Simulation summary

1. isolated Al adatom on strained Rh(111) (in-plane εxx = εyy = −1.5%): PBEsol (remark: not checked against measurements) hopping diffusion barrier in the easiest direction 0.181 eV
2. a single Zn adatom on Si(100)-(2×1), with one Cl on each dimer atom: PBEsol (remark: the same calculation in r2SCAN+rVV10 missed its lab check on barriers; it may desorb before it hops) hopping diffusion barrier in the easiest direction 0.644 eV